First-principles data

Rb2AuTlF6 [#225], same cell size and shape as Rb2AgTlF6 | HSE06 (remark: doubtful) | computed E_g (direct) 0.309 eV
Ge3PO4F3 [#1] | HSE06 | computed E_g (direct) 5.722 eV